Relaxed structures from a DFT study of a Ge dangling bond (backed by two Si and one Ge) near the interface of SiO2 on relaxed Si0.25Ge0.75(001)

They can include metastable forms and reference structures, such as a clean host or a free molecule. Learned potentials proposed many of the starting structures, and made any amorphous part.

A reaction's end (Ge70H6NO72Si66, net moment 1 μB), relaxed in HSE06:
215
Lattice="11.2212 0 0 0 11.2212 0 0.0683 0.5976 30.4881" pbc="T T T"
O 10.585 5.575 0.13
O 11.154 0.327 0.359
O 3.601 11.12 0.445
Ge 6.689 1.182 0.487
Ge 1.686 7.43 0.484
O 5.396 9.3 0.451
Si 4.814 4.83 0.721
Si 6.699 6.383 0.731
Si 0.991 1.489 0.811
Si 10.102 10.38 0.819
Si 9.65 4.5 0.908
Si 5.898 8.378 1.71
Si 2.782 0.381 1.811
Ge 5.687 2.942 1.922
Ge 2.921 5.828 1.869
Ge 8.356 0.199 2.016
Ge 0.117 8.655 1.957
Ge 11.074 3.044 2.11
Ge 8.325 5.762 2.333
Ge 4.183 1.621 3.321
Ge 1.471 4.424 3.327
Ge 4.309 7.284 3.275
Ge 7.06 9.835 3.311
Ge 1.595 10.042 3.308
Ge 9.874 7.293 3.417
Ge 9.716 1.609 3.507
Ge 7.019 4.201 3.585
Ge 5.596 0.102 4.674
Ge 0.045 0.154 4.729
Si 2.84 3.027 4.745
Si 2.928 8.643 4.737
Ge 0.041 5.803 4.767
Ge 5.577 5.765 4.774
Si 8.487 8.634 4.815
Si 8.448 2.955 4.982
Ge 1.439 1.621 6.111
Ge 1.48 7.248 6.11
Ge 7.067 7.19 6.125
Si 4.236 9.999 6.146
Ge 7 1.507 6.178
Si 4.181 4.389 6.157
Si 9.867 4.403 6.189
Si 9.863 10.005 6.155
Ge 2.844 0.19 7.524
Ge 5.593 2.99 7.533
Ge 2.827 5.799 7.547
Ge 0.032 8.622 7.542
Ge 5.64 8.617 7.522
Ge 0.036 3.007 7.552
Ge 8.462 5.79 7.558
Ge 8.47 11.367 7.565
Ge 4.196 1.618 8.986
Ge 9.843 1.604 8.975
Ge 1.441 4.388 8.985
Ge 7.048 4.366 8.965
Ge 4.223 7.23 8.957
Ge 9.828 7.228 8.981
Ge 1.449 10.012 8.979
Ge 7.057 9.977 8.982
Si 2.847 3.036 10.388
Si 8.468 3.002 10.354
Ge 5.608 5.789 10.359
Ge 11.212 5.772 10.37
Si 2.858 8.632 10.361
Si 8.436 8.612 10.381
Ge 5.628 11.411 10.362
Ge 11.238 11.404 10.405
Ge 7.062 1.633 11.739
Si 9.813 4.367 11.74
Ge 1.446 7.206 11.706
Si 4.239 10.004 11.728
Si 9.795 9.992 11.734
Ge 1.458 1.644 11.777
Si 4.21 4.417 11.758
Ge 7.02 7.218 11.758
Ge 5.663 3.089 13.129
Ge 8.413 5.751 13.115
Ge 11.188 8.56 13.073
Ge 2.93 11.43 13.136
Ge 8.422 11.384 13.142
Ge 11.232 3.052 13.173
Ge 2.821 5.806 13.165
Ge 5.583 8.631 13.174
Ge 1.385 10.019 14.377
Ge 9.781 1.635 14.527
Ge 9.806 7.129 14.526
Ge 4.351 1.658 14.568
Ge 1.429 4.438 14.643
Ge 4.138 7.267 14.624
Ge 7.036 9.977 14.613
Ge 6.997 4.488 14.659
Ge 11.218 11.383 15.827
Si 2.885 3.012 15.925
Si 8.428 3.031 15.928
Si 8.497 8.569 15.92
Ge 11.208 5.847 16.083
Ge 5.575 5.956 16.11
Ge 5.716 11.43 16.08
Si 2.955 8.364 16.455
Si 1.836 1.135 16.94
Ge 3.541 10.616 17.018
Si 10.322 9.548 17.069
Si 0.793 7.817 17.273
Si 7.25 1.62 17.355
Ge 9.929 4.182 17.409
Si 4.266 4.345 17.356
Si 7.092 7.387 17.424
H 3.731 7.664 17.55
H 10.964 3.142 17.857
O 8.425 0.952 18.319
O 7.822 6.275 18.346
Si 5.523 2.693 18.499
O 3.324 5.093 18.495
O 6.54 8.518 18.498
O 1.593 1.182 18.559
O 9.943 10.011 18.602
O 4.402 1.539 18.723
O 0.931 7.597 18.915
N 3.278 10.632 18.958
Si 8.89 5.399 19.18
H 2.505 10.01 19.176
H 4.1 10.265 19.43
Si 9.052 11.117 19.373
Si 2.968 1.317 19.511
O 0.965 5.059 19.656
O 2.61 2.933 19.829
Si 2.483 4.491 19.761
O 9.972 6.403 19.85
O 6.031 3.119 19.976
Si 0.355 6.523 19.983
Si 6.758 9.117 19.987
O 7.782 10.355 20.034
O 8.103 4.662 20.389
O 10.012 0.622 20.473
O 5.319 9.644 20.555
Si 6.667 4.198 20.97
O 7.251 7.981 21.038
O 3.183 0.93 21.089
O 5.633 5.435 21.059
O 3.029 5.101 21.152
O 4.018 7.497 21.296
O 0.723 7.023 21.469
Si 4.254 5.95 21.707
Si 4.496 8.953 21.793
Si 10.608 11.453 21.941
O 3.216 9.816 22.223
O 10.062 9.952 22.156
O 0.993 11.387 22.171
Si 2.612 11.335 22.329
O 6.866 3.469 22.382
Si 7.013 7.948 22.643
O 9.987 1.238 23.034
O 5.614 8.733 22.959
Si 0.55 6.843 23.057
O 6.971 6.435 23.177
O 4.26 5.804 23.318
O 11.052 5.447 23.415
O 8.207 8.649 23.421
Si 9.726 9.123 23.485
O 10.811 7.973 23.661
O 3.134 0.667 23.761
O 1.967 6.956 23.805
Si 6.612 3.02 23.903
O 5.239 2.205 24.074
O 7.765 1.972 24.315
Si 9.373 1.931 24.352
O 9.886 3.435 24.401
Si 3.249 6.274 24.49
Si 10.174 4.971 24.68
Si 7.22 5.887 24.683
O 6.625 4.381 24.802
O 9.77 10.039 24.774
Si 4.108 1.362 24.852
O 8.816 5.819 24.885
O 2.844 4.984 25.353
O 3.964 7.365 25.437
O 9.829 1.188 25.715
O 3.226 2.413 25.694
O 6.551 6.954 25.715
O 4.761 11.54 25.925
O 11.016 5.132 26.039
Si 10.273 10.888 26.004
O 0.663 10.784 26.134
Si 3.254 3.847 26.409
Si 5.217 7.571 26.436
O 5.249 9.136 26.867
O 4.684 4.161 27.088
Si 4.535 10.562 27.209
O 9.616 10.271 27.347
O 2.933 10.406 27.399
Si 1.46 11.015 27.525
O 2.212 3.827 27.617
Si 10.76 5.063 27.621
O 1.373 1.363 27.847
O 5.026 6.692 27.782
O 9.257 5.568 27.968
O 10.973 3.541 28.171
Si 5.26 5.149 28.221
O 6.823 4.753 28.349
O 0.604 6.079 28.307
Si 1.211 2.858 28.401
O 5.069 11.16 28.64
Si 10.323 9.742 28.697
O 0.66 10.214 28.684
O 10.359 8.147 28.877
Si 8.09 5.429 29.075
Si 0.192 7.077 29.516
H 7.441 2.334 29.73
O 4.54 4.971 29.656
O 7.55 6.829 29.739
O 9.517 10.392 29.929
O 1.596 2.849 29.962
O 8.683 4.481 30.267
Si 5.119 11.338 30.276
H 2.759 9.044 30.433
